Simulation summary

Formula	Symmetry	Method	Remark	ΔE_mix vs. P4/mmm TiNbRu2 and P4/mmm TiNbCo2 [meV atom⁻¹]
Ti2Nb2Co3Ru	Fmmm	PBE	doubtful: it includes the strain energy of another functional's geometry	0.812